C54 titanium disilicide, (010) facet, 12.3 Å film
functional: LDA
remark: doubtful: it includes the strain energy of another functional's geometry
surface energy: 2.3 J/m2